Computed values

- sodium zinc fluoride (NaZnF₃) [Pnma], (001) face, 8.1 Å thin film: PBEsol surface formation energy 0.50 J/m²
- gold(III) oxide (Au₂O₃) [Fdd2], (010) face, 6.4 Å thin film: PBE conduction band minimum below the vacuum level 6.37 eV
- Pt₃SSe₅ [Cm], isolated sheet, 2-layer: PBE+D3(BJ) avg. NN distance r_NN 2.478 Å, separation of the outermost nuclei along the surface normal 7.683 Å, mean spacing of neighbouring layers 4.971 Å
- Sc₃In₂N₅ [C2/m]: PBEsol average bond length from In to its 6 closest atoms 2.314 Å
- ZrSiC₂ [P6₃mc]: MACE-MPA-0 (machine-learned potential) c44 23.22 GPa
- GaAlIn₂O₆ [R3]: PBEsol compression modulus 179 GPa
- InAl₂P₃ [P3m1], (112̄0) face, 7.9 Å thin film: PBEsol avg. NN distance r_NN 2.368 Å, distance between the top and bottom atomic planes of the slab 6.766 Å, separation of the closest pair of atoms 2.319 Å
- Ga₂SeS [P3m1], substitutional As impurity at the Se site (As_Se) (site 1 of 2), 1-in-8 replacement: PBE+D3(BJ) cell parameter a 3.722 Å, c-axis lattice parameter 15.22 Å, average distance from the dopant site to its 3 nearest neighbors 2.401 Å, relative change in volume per atom -1.095 %
- CaCdBiF [P4/nmm], Se substituting for Bi, 1 in 8: PBEsol electronic density of states near the Fermi level (within about 0.4 eV) 0.131 states/eV per atom
- TaSiC₂ [P3m1], neutral Si-on-Ta antisite defect (Si_Ta) (site 1 of 3), 36-atom simulation cell: PBEsol electronic density of states near the Fermi level (within about 0.4 eV) 0.336 states/eV per atom
- MoW2S3Se3, sheet: Stillinger-Weber (force field) (remark: doubtful: the cell and its end members may not have kept one structure) ΔE_mix vs. isostructural 2D WSSe and 2D MoSSe 0.046 meV atom⁻¹
- bcc indium, (111) face, 18.7 Å thin film: PBEsol workfunction 3.81 eV; vs observed: In (tetragonal, In type, I4/mmm): work function = 4.08 eV
- NbVO₅ [Cc]: PBEsol computed largest E_g near the Fermi energy 2.047 eV, computed energy separation between the highest filled and lowest empty states 2.047 eV
- Cd₂Zn₂S₃Se [P3m1], substitutional Li impurity at the Cd site (Li_Cd) (next to 1 S and 3 Se), 1-in-8 replacement: HSE06 computed largest E_g near the Fermi energy 2.116 eV, computed energy separation between the highest filled and lowest empty states 0.000 eV
- ZnVF₅ [C2/c]: r²SCAN (remark: doubtful) cell parameter a 8.524 Å
- MgZnTe₂ [R3m]: PBEsol cell volume per atom 30.5 Å³/atom